Formula & Case & Functional & Remark & E(0/-1) − E$_v$, m-ZrO$_2$ [eV] \\
\hline
H interstitial (H_i) near the interface, m-ZrO$_2$(001) on a-SiO$_2$ & 0.7 Å deep in the amorphous SiO$_2$ measured from interface #1, number of bonds: 1 to O for charge +1 e, 1 to Si for charge -1 e & HISS & one site in one model; a metastable level in HSE06; the same calculation in HSE06 missed its lab check & 2.86 \\